{"formula": "aminated monoclinic HfO2(001) (bridging NH2: 3.8 nm⁻², bridging OH: 3.8 nm⁻²)", "case": "surface O atom (bonded to 2 Hf, and to B of the adsorbate; 0.2 Å below the adsorbate-free surface's top heavy atom) beside intact adsorbed BCl3, areal coverage of 0.95 per square nanometer", "xc": "PBEsol ΔSCF on r2SCAN+rVV10 geometries", "remark": "its lab check passed, but had no case like this; the surface is metastable, as it has a lower form", "core-level O 1s binding energy (from the vacuum level of the adsorbate-free surface, calibrated to one measured line) [eV]": 535.80, "core-level O 1s binding-energy shift (relative to the substrate's own line) [eV]": 0.99}
{"formula": "OH-terminated α-cristobalite SiO2(101) bearing 4.9 single Si–OH groups per square nanometer", "case": "O atom (in H2IO3Si; bonded to O and Si) of the adsorbed product of the step O-SiH2I* + O3 → O-SiHI(OOOH)* (earlier: SiH2I2 binds at O-H and loses I as HI), areal coverage of 0.61 per square nanometer", "xc": "HSE06 ΔSCF on r2SCAN+rVV10 geometries", "remark": "its lab check passed, but had no case like this; the product may have lower forms", "core-level O 1s binding energy (from the vacuum level of the adsorbate-free surface, calibrated to one measured line) [eV]": 539.07, "core-level O 1s binding-energy shift (relative to the substrate's own line) [eV]": 1.11}
{"formula": "hydroxylated monoclinic ZrO2(-111) slab carrying 2.3 terminal OH groups, 2.3 bridging OH groups and 2.3 H2O molecules per square nanometer of surface", "case": "surface O atom (bonded to H and Zr, and to Zn of the adsorbate; level with the adsorbate-free surface's top heavy atom) beside the adsorbed product of the step O-H* + ZnEt2 → O-ZnEt* + C2H6, areal coverage of 0.75 per square nanometer", "xc": "PBEsol ΔSCF on r2SCAN+rVV10 geometries", "remark": "its lab check passed, but had no case like this; the product may have lower forms", "core-level O 1s binding energy (from the vacuum level of the adsorbate-free surface, calibrated to one measured line) [eV]": 535.94, "core-level O 1s binding-energy shift (relative to the substrate's own line) [eV]": 1.29}
{"formula": "amorphous Al2O3 bearing 7.2 OH groups per square nanometer", "case": "surface O atom (bonded to 3 Al, and to Ti of the adsorbate; 1.8 Å below the adsorbate-free surface's top heavy atom) beside intact adsorbed Ti(OiPr)4, areal coverage of 0.45 per square nanometer", "xc": "PBEsol ΔSCF on r2SCAN+rVV10 geometries", "remark": "its lab check passed, but had no case like this; one small patch, and a learned potential made the glass; the surface is metastable, as it has a lower form; a bond of the surface opens", "core-level O 1s binding energy (from the vacuum level of the adsorbate-free surface, calibrated to one measured line) [eV]": 536.33, "core-level O 1s binding-energy shift (relative to the substrate's own line) [eV]": 0.29}
{"formula": "OH/NH-terminated β-Si3N4(0001) with 6.0 OH nm⁻² and 6.0 NH nm⁻²", "case": "surface O atom (bonded to Si, and to Si of the adsorbate; accepting an H bond from N; level with the adsorbate-free surface's top heavy atom) beside intact adsorbed Si2Cl6, areal coverage of 0.67 per square nanometer", "xc": "PBEsol ΔSCF on r2SCAN+rVV10 geometries", "remark": "its lab check passed, but had no case like this; the surface is metastable, as it has a lower form; partly dissociated, with a bond stretched by over 18%; a bond of the surface opens", "core-level O 1s binding energy (from the vacuum level of the adsorbate-free surface, calibrated to one measured line) [eV]": 537.68}
{"formula": "anatase TiO2(001) hydroxylated to 4.7 terminal OH groups/nm²", "case": "O atom (bonded to C, and to Ti of the surface) of intact adsorbed MeCHO, areal coverage of 0.78 per square nanometer", "xc": "PBEsol ΔSCF on r2SCAN+rVV10 geometries", "remark": "the real surface's full reconstruction is left out; at best metastable, as a reacted form is lower; less sure, as electrons probably drifted into a level that the hole pulls down", "core-level O 1s binding energy (from the vacuum level of the adsorbate-free surface, calibrated to one measured line) [eV]": 538.34, "core-level O 1s binding-energy shift (relative to the substrate's own line) [eV]": 2.65}